Compound & System & Method & Remark & Result \\
\hline
Pd_3 on graphene & lowest-energy 3D or upright configuration & r2SCAN+rVV10 & - & shortest Pd-Pd bond length in the cluster 2.52 Å; shortest distance to a surface C atom 2.24 Å; overall charge state of the cluster from Bader charge analysis 0.18 e; total Hirshfeld spin moment of the cluster 1.9 Bohr magnetons; metal–support adhesion energy of the whole cluster, with the free cluster held in its adsorbed shape (positive if bound) 1.61 eV \\
Pd_2/CH3–Si(111) (one CH3 on each top-layer Si atom) & lowest-energy 3D or upright configuration & r2SCAN+rVV10 & an atom lies within the surface; a lower structure may have been missed; the heaped form may be barely stable, or a saddle & shortest Pd-Pd bond length in the cluster 2.69 Å; shortest distance to a surface H atom 2.02 Å; overall charge state of the cluster from Bader charge analysis -0.26 e; total Hirshfeld spin moment of the cluster 0.0 Bohr magnetons; metal–support adhesion energy of the whole cluster, with the free cluster held in its adsorbed shape (positive if bound) 2.44 eV \\
clean Ta-terminated θ-TaN(0001) surface with an adsorbed Pd_4 cluster & lowest-energy 3D or upright configuration & DFT (PBEsol) & - & shortest Pd-Pd bond length in the cluster 2.62 Å; shortest distance to a surface Ta atom 2.59 Å; overall charge state of the cluster from Bader charge analysis -1.93 e; total Hirshfeld spin moment of the cluster 0.0 Bohr magnetons; metal–support adhesion energy of the whole cluster, with the free cluster held in its adsorbed shape (positive if bound) 11.87 eV \\
a 6-atom Pd cluster on bare β-Mo2N(001) & lowest heaped or upright form & DFT (PBEsol) & - & shortest Pd-Pd bond length in the cluster 2.53 Å; shortest distance to a surface N atom 2.02 Å; overall charge state of the cluster from Bader charge analysis -1.66 e; total Hirshfeld spin moment of the cluster 0.0 Bohr magnetons; metal–support adhesion energy of the whole cluster, with the free cluster held in its adsorbed shape (positive if bound) 14.64 eV \\
a 5-atom Pd cluster on bare TiN(111), ending in Ti & lowest flat-lying form & DFT (PBEsol) & includes a change of the slab's own moment; the slab's magnetism may be an artefact & shortest Pd-Pd bond length in the cluster 2.82 Å; shortest distance to a surface Ti atom 2.51 Å; overall charge state of the cluster from Bader charge analysis -3.79 e; total Hirshfeld spin moment of the cluster 0.0 Bohr magnetons; metal–support adhesion energy of the whole cluster, with the free cluster held in its adsorbed shape (positive if bound) 18.61 eV \\
Pd3 cluster adsorbed on monolayer WSe2 & energetically best arrangement flat on the substrate & r2SCAN+rVV10 & - & shortest Pd-Pd bond length in the cluster 2.80 Å; shortest distance to a surface Se atom 2.39 Å; overall charge state of the cluster from Bader charge analysis 0.05 e; total Hirshfeld spin moment of the cluster 0.0 Bohr magnetons; metal–support adhesion energy of the whole cluster, with the free cluster held in its adsorbed shape (positive if bound) 4.02 eV \\
cluster of 6 Pd atoms on Ta(110) & energetically best arrangement flat on the substrate & r2SCAN+rVV10 & - & shortest Pd-Pd bond length in the cluster 2.87 Å; shortest distance to a surface Ta atom 2.57 Å; overall charge state of the cluster from Bader charge analysis -3.95 e; total Hirshfeld spin moment of the cluster 0.0 Bohr magnetons; metal–support adhesion energy of the whole cluster, with the free cluster held in its adsorbed shape (positive if bound) 24.71 eV \\
a 5-atom Pd cluster on bare WC(0001), ending in W & lowest heaped or upright form & r2SCAN+rVV10 & - & shortest Pd-Pd bond length in the cluster 2.58 Å; shortest distance to a surface W atom 2.58 Å; overall charge state of the cluster from Bader charge analysis -2.05 e; total Hirshfeld spin moment of the cluster 0.0 Bohr magnetons; metal–support adhesion energy of the whole cluster, with the free cluster held in its adsorbed shape (positive if bound) 14.17 eV \\
Pd_6 cluster on the clean m-HfO2(-111) surface & energetically best arrangement flat on the substrate & r2SCAN+rVV10 & - & shortest Pd-Pd bond length in the cluster 2.48 Å; shortest distance to a surface O atom 2.07 Å; overall charge state of the cluster from Bader charge analysis -0.05 e; total Hirshfeld spin moment of the cluster 0.0 Bohr magnetons; metal–support adhesion energy of the whole cluster, with the free cluster held in its adsorbed shape (positive if bound) 7.33 eV \\
α-Al2O3(0001)-supported Pd_5 cluster (bare support) & lowest-energy 3D or upright configuration & r2SCAN+rVV10 & - & shortest Pd-Pd bond length in the cluster 2.55 Å; shortest distance to a surface O atom 2.17 Å; overall charge state of the cluster from Bader charge analysis -0.29 e; total Hirshfeld spin moment of the cluster 1.9 Bohr magnetons; metal–support adhesion energy of the whole cluster, with the free cluster held in its adsorbed shape (positive if bound) 4.34 eV \\
cluster of 6 Pd atoms on Mo(110) & energetically best arrangement flat on the substrate & r2SCAN+rVV10 & - & shortest Pd-Pd bond length in the cluster 2.75 Å; shortest distance to a surface Mo atom 2.54 Å; overall charge state of the cluster from Bader charge analysis -3.10 e; total Hirshfeld spin moment of the cluster 0.0 Bohr magnetons; metal–support adhesion energy of the whole cluster, with the free cluster held in its adsorbed shape (positive if bound) 24.20 eV \\